1. Zn5S2Se3 (space group R-3m): GGA-PBEsol (remark: without LO-TO splitting) top optical phonon 268 cm⁻¹
2. monoclinic LiYCl4 (space group C2/m): rVV10 (remark: without LO-TO splitting) top optical phonon 301 cm⁻¹
3. hcp nickel (space group P6_3/mmc): optB86b-vdW (remark: without LO-TO splitting) top optical phonon 297 cm⁻¹
4. rhombohedral scandium aluminate (space group R32): GGA-PBEsol (remark: without LO-TO splitting) top optical phonon 673 cm⁻¹